First-principles data

the Al₂CdCsGa₃Se₉Te₃Zn₃(23-1) surface (space group P1, No. 1) was studied in r²SCAN+rVV10 (remark: perhaps lowered by a distortion), where its surface energy equals 0.56 J/m2. The (100) surface of Mg2Ti3Se8 (space group P213) was studied in DFT-r2SCAN, where its surface energy equals 0.23 J/m2.